Calculated properties

TPSS gives MgPb2Hg2Te5 [Imm2] (remark: doubtful: it includes the strain energy of another functional's geometry) a formation energy of -0.27 eV per atom. GGA-PBEsol gives MnFe8Pt2Pd [Amm2] (remark: not the ground state) a spin polarisation near the Fermi level of -25.40 % and a largest spin moment on one atom of 3.114 μB. revTPSS predicts that Rh5AgP [P4/mmm] has a theoretical band gap of 0.00 eV. SCAN+rVV10 gives CuInSn2O6 [R3] (remark: doubtful: it includes the strain energy of another functional's geometry) a formation energy of -1.61 eV per atom. r²SCAN+rVV10 predicts that Nb4V2Mo3 [P-3m1] (-2% biaxial strain in the (0001) plane) has a theoretical band gap of 0.00 eV. GLLB-SC predicts that Pb2MgZnSe4 [Pm] (on the lattice of Pb2CdZnSe4) has a theoretical band gap of 2.80 eV. GGA-PBEsol predicts that CaCoNiGe2 [P42/mmc] has a bulk modulus of 101 GPa. PET-OMat-S (machine-learned potential) gives Y3Ga2Al2N7 [R3m] a formation energy of -0.95 eV per atom. PET-OMAD-S (machine-learned potential) gives Sn3SeTe2 [Immm] a volume of 29.4 Å³ per atom. HSE predicts that Rb2InBiBr6 [Fm-3m] has a density of 3.886 g/cm³, a mean distance to the nearest neighbour of 3.144 Å, a lattice constant a of 11.85 Å and a mean distance from the Br site to its 2 nearest neighbours of 2.963 Å. rigid-ion Morse (force field) predicts that cubic perovskite BaZrO3 (started as Pm-3m) has an energy relative to the I4/mcm structure of 0 meV/atom. HSE gives CaV2O6 [C2/m] (-0.5% uniaxial strain along [010]) a volume of 15.1 Å³ per atom.